Simulation summary

hexagonal ordered Si₀.₅Ge₀.₅O₂ [P6₃, hexagonal]; AM05 (remark: doubtful: it includes the strain energy of another functional's geometry); energy relative to the composition-weighted average of SiO₂ and GeO₂ in their P6322 forms: 11.24 meV atom⁻¹
trigonal ordered Si₀.₇₅Ge₀.₂₅O₂ [P3, trigonal]; r2SCANh (remark: doubtful: it includes the strain energy of another functional's geometry); energy relative to the composition-weighted average of SiO₂ and GeO₂ in their P6322 forms: 5.166 meV atom⁻¹